RPBE run on (001)-oriented tetragonal ScSnO surface (P4/nmm) finished: adsorption energy of whole NH3 in RPBE = -0.81 eV
RPBE run on (110)-oriented cubic Zr₆Ni₁₆Ge₇ surface (Fm3̄m) finished: adsorption energy of whole CO2 in RPBE = -1.60 eV
DFT (r2SCAN) run on orthorhombic Y₅Ge₂Sb₂ (Cmce) finished: volume = 26.6 Å³ per atom
DFT (r2SCAN) run on ZnAlAsSe (Pmn21) finished: density = 4.49 g/cm³, energy above competing phases = 2 meV/atom, cohesive energy = 3.35 eV/atom
hybrid DFT (HSE06) run on tetragonal TlDyTe₄ (P4/nbm) (remark: 4f levels left out) finished: theoretical band gap = 0.50 eV
r2SCAN+rVV10 run on orthorhombic Ge₂AsTe₃ (Immm) finished: shear modulus = 22 GPa, Young's modulus = 60 GPa
r2SCAN+rVV10 run on tetragonal SnTe₂ (tin ditelluride) (I4/mcm), (112) face finished: work function = 4.38 eV
DFT (r2SCAN) run on tetragonal tungsten bronze Ba₃Nb₅O₁₅ finished: elongation of the equilibrium shape = 1, flatness of the equilibrium shape = 1.05, mean surface energy of the equilibrium shape = 1.057 J/m², formation energy of a 5 nm particle = -3.003 eV per atom, sphericity of the equilibrium shape = 0.93